DFT results

| compound | space group | functional | result |
|---|---|---|---|
| ScW2C3 | P63/mmc | DFT (PBEsol) | formation energy per atom -0.38 eV per atom |
| hexagonal BaAs₂O₆ | P6₃/mcm, hexagonal | HSE06 hybrid DFT | volume 13.4 A^3/atom |
| Pr4OsTl | F-43m | r2SCAN meta-GGA | Fermi velocity v_F 2.47 10⁵ m/s |
| λ-lanthanum borate | - | r2SCAN meta-GGA | calculated E_g 5.26 eV |
| (3 1 0)-oriented cubic MgFeH₃ surface | Pm3̄m, cubic | r2SCAN meta-GGA | E_surf 1.13 J m-2 |
| P2-type sodium cobalt oxide | - | r2SCAN+U | formation energy per atom -1.52 eV per atom |
| orthorhombic Zr₂TiS₃Cl₃ | Pmmn, orthorhombic | r2SCAN+rVV10 | photon-energy span of the optically clear window above the lowest-lying plasmon mode 0.00 eV; width of the photon-energy range with indefinite permittivity 1.38 eV; CIELAB chroma 6; lightness in CIE L*a*b* colour space 47; a* value 1; CIE 1976 colour parameter b* -6 |
| orthorhombic CsPt₉CuSiAs₂ | Amm2, orthorhombic | r2SCAN meta-GGA | electron-phonon resistivity at 300 K 34.7 micro-ohm cm |
| rhombohedral Hg₂In₃ | R3̄m, rhombohedral | r2SCAN meta-GGA | ratio of the second-largest to the largest principal plasma energy 0.98; α_sol (flat surface) 16 %; visible light transmittance of a film 10 nm thick 18 %; −ε′/ε″ (633 nm) 1.22; reflectance R at λ = 633 nm 76 %; reflectance contrast between polarisations at 633 nm 6 points |
| tetragonal K₂Hg₂Cd₄Te₇ | P4₂nm, tetragonal | HSE06 hybrid DFT | formation energy per atom -0.63 eV per atom |
| rhombohedral Ta₃C₂S | R3m, rhombohedral | r2SCAN meta-GGA | volume 12.5 A^3/atom |
| trigonal MgAl₂B₂ | P3̄m1, trigonal | r2SCAN+rVV10 | net magnetic moment μ 0.00 Bohr magnetons per atom |